| Compound | Symmetry | Case | Theory | Remark | Result |
|---|---|---|---|---|---|
| SrNb$_{8}$O$_{14}$ | #55 | $\mathrm{N_{i}}$ center | r2SCAN meta-GGA | - | volume that one added N atom takes up 8.7 Å³; change of the cell's net moment with one N atom added 0.00 μB |
| zircon-type YAsO4 | I41/amd | interstitial N | r2SCAN meta-GGA | - | volume that one added N atom takes up 8.0 Å³; change of the cell's net moment with one N atom added 1 μB |
| Ni3Si4 | R-3m | interstitial N | r2SCAN meta-GGA | - | volume that one added N atom takes up 8.5 Å³; change of the cell's net moment with one N atom added 0.00 μB |
| AgSn2Sb3 | Cc | interstitial N | r2SCAN+rVV10 | - | volume that one added N atom takes up -4.5 Å³; change of the cell's net moment with one N atom added 0.00 μB |
| Zr$_{3}$C$_{2}$N | #164 | $\mathrm{N_{i}}$ center | r2SCAN meta-GGA | - | volume that one added N atom takes up 9.5 Å³; change of the cell's net moment with one N atom added 0.00 μB |
| Ga$_{4}$SnSb$_{2}$Te | #121 | $\mathrm{N_{i}}$ center | r2SCAN+rVV10 | - | volume that one added N atom takes up 18.4 Å³ |
| BaGdO$_{2}$ | #166 | $\mathrm{N_{i}}$ center | r2SCAN meta-GGA | - | volume that one added N atom takes up 20.1 Å³; change of the cell's net moment with one N atom added 0.34 μB |
| MgCu5 | R32 | interstitial N | r2SCAN meta-GGA | - | volume that one added N atom takes up 8.8 Å³; change of the cell's net moment with one N atom added 0.00 μB |
| HfTi2C2 | R-3m | interstitial N | r2SCAN meta-GGA | with one C atom pushed out of its site | volume that one added N atom takes up -1.4 Å³ |
| Hf$_{2}$Al$_{3}$C$_{4}$ | #194 | $\mathrm{N_{i}}$ center | r2SCAN meta-GGA | - | volume that one added N atom takes up 9.8 Å³; change of the cell's net moment with one N atom added 0.00 μB |
| RuO$_{3}$ | #182 | $\mathrm{N_{i}}$ center | r2SCAN meta-GGA | - | volume that one added N atom takes up 11.2 Å³; change of the cell's net moment with one N atom added 0.00 μB |